DFT (LDA) run on ZnCo4Hf (F-43m) finished: mean density of states in a window of roughly ±0.4 eV centred on E_F = 1.282 states/eV per atom, spin polarization near the Fermi level = -39.82 %, largest atomic spin magnetic moment = 0.712 μ_B
DFT-r2SCAN run on SnCs2GeCl2Br4 (Cm), 2 + 2 superlattice (remark: doubtful: the result may owe much to the strain of another method's geometry) finished: effective mass of electrons = 0.32 mₑ
vdW-DF-cx run on CdKTlO2 (I4mm) finished: computed band gap = 1.06 eV
DFT-PBEsol run on SnTi6GeN2 (C2/m), 2 + 2 superlattice finished: ΔE_f = -1.19 eV per atom